Calculated properties

Crystal	Space group	Case	Functional	Remark	Result
baddeleyite-type hafnium oxide	-	Sc substituting for Hf paired with Sn substituting for Hf, charge 0, spin 1/2, about C1 symmetry, nucleus: Sc with 7 O at 2.05 to 2.34 Å, part of the defect, 2.19 Å from the atom with the most spin	HSE06	-	Voronoi spin population of the atom -0.009 electrons; s contribution to the site's PAW-sphere spin magnetisation -0.001 electrons; p-orbital spin population in the atom's PAW sphere -0.002 electrons; d-orbital spin population in the atom's PAW sphere -0.009 electrons
rutile tin dioxide	-	Zn substituting for Sn paired with Zn substituting for Sn, charge -3, spin 1/2, about Cs symmetry, nucleus: Sn with 6 O at 2.05 to 2.07 Å, 4.81 Å from the atom with the most spin, mean of 2 alike	PBEsol on HSE06 geometries	a mean over unlike nuclei or directions; another electronic state than HSE06's; the isotropic part lacks core polarization	isotropic ¹¹⁹Sn hyperfine coupling constant A_iso 19.8 MHz; A_dip(¹¹⁹Sn) (A∥ = A_iso + 2A_dip) -0.38 MHz
pristine α-Al2O3(0001)	-	surface O atom (bonded to 3 Al, and to W of the adsorbate; 0.2 Å below the adsorbate-free surface's top heavy atom; one of 2 alike) beside the adsorbed product of the step WF5* → WF4* + F* (earlier: WF6 dissociates at its bond to F), coverage 0.73 per nm²	r2SCAN on r2SCAN+rVV10 geometries	the product may have lower forms	ground-state partial charge on O from Bader analysis -1.51 e; Bader charge of O with the core hole (hole charge included) -0.91 e; range of initial-state O 1s core-level shifts among like atoms (max − min) 0.05 eV
Be-doped polar orthorhombic HfO2 (Pca2₁) with Be on 3.12% of cation sites and charge-compensating vacancies on 1.56% of O sites	-	(111) film at -2% biaxial strain, one quasi-random Hf31BeO63 cell, single domain, axis 1 the long one and 3 along the polarization as counted from fluorite	LDA	not checked against measurements	e33 -2.07 C/m²; e31 -0.98 C/m²; e32 -1.43 C/m²; e15 -0.04 C/m²; e24 0.66 C/m²
cubic Sc2O3	Ia-3	interstitial Pt	DD-RSH-CAM	a further charge may be stable; a lower state may be missing; this method missed its lab check	highest stable defect charge state 4 e
SiO2/GaN structure with polar interfaces	-	O atom (bonded to 1 Si at 1.65 Å and 2 Ga at 1.98 to 2.00 Å; 3.0 Å from the defect's centre; 0.6 Å into the amorphous SiO2 from the interface at the Ga face (0001) of GaN) at an N vacancy with added O (charge +1; 1.3 Å into the GaN from the interface at the Ga face (0001) of GaN) in a stack	HSE06 ΔSCF	atoms' shifts narrowly missed their lab check; one small model of the interface	core-level shift (CLS) of O 1s from its mean binding energy inside the pristine (defect-free) amorphous SiO2 0.10 eV
a-In-Zn-O (cation ratio In:Zn = 2:1)	-	O atom (bonded to 4 In; 3.16 Å from the defect) at interstitial H (charge +1; as a hydroxyl; nearest metals Zn at 2.4 Å, Zn at 2.6 Å, In at 2.7 Å, In at 2.9 Å and In at 2.9 Å)	r2SCAN	such values missed their lab check; a learned potential made the glass	NQCC C_Q for ¹⁷O -2.83 MHz; η (EFG) 0.62
the reaction cyclo[CH(O)CHCHCHCH]* + O* → cyclo[CCHCH(O)CHCH]* + OH* on Rh(100)	-	-	rev-vdW-DF2	not checked against measurements	ΔEr (each adsorbed species calculated separately) 0.42 eV
reaction Si2H6* → 2 SiH3* on Si-terminated tetragonal MoSi2(112) precovered with 2.4 (CH3)3CN per nm²	-	1.65 nm² cell	RPBE//rev-vdW-DF2	the clean surface's cell may differ in width	ΔETS relative to the clean surface (gas-phase reference for both) 1.50 eV
wurtzite gallium nitride	-	Fe substituting for Ga paired with Be in an interstitial position, charge +1, spin 2, about Cs symmetry, nucleus: Be with 3 N at 1.65 to 1.77 Å, 1 Fe at 2.24 Å and 4 Ga at 2.27 to 2.61 Å, part of the defect, 2.24 Å from the atom with the most spin	r2SCAN on HSE06 geometries	-	isotropic part of the beryllium-9 hyperfine coupling tensor 0.72 MHz; ⁹Be dipolar HFC constant A_dip (A∥ = A_iso + 2A_dip) -0.77 MHz; CQ(⁹Be) 1.71 MHz; Voronoi spin population of the atom -0.009 electrons
Ta(CH3)3Cl–Cl bond-breaking step Ta(CH3)3Cl2* → Ta(CH3)3Cl* + Cl* on Al-terminated Al3Ta(110) with 7.2 CH3 nm⁻² preadsorbed	-	1.4 nm² cell	rev-vdW-DF2	this method missed its lab check on clean surfaces' barriers; the layer has a lower arrangement that the search missed; only an estimate, as no saddle converged; it binds differently on the clean surface	ΔETS relative to the clean surface (gas-phase reference for both) 1.63 eV
the gas-phase dissociative electron attachment e⁻ + CoCp(CO)(thf) → CoCp(CO)⁻ + THF	-	thf: tetrahydrofuran	B2GP-PLYP-D3(BJ)//ωB97X-D3(BJ)	not checked against measurements; a ground state's spin is unsure; spin-contaminated	minimum energy thermochemically required for the reaction at 0 K -0.54 eV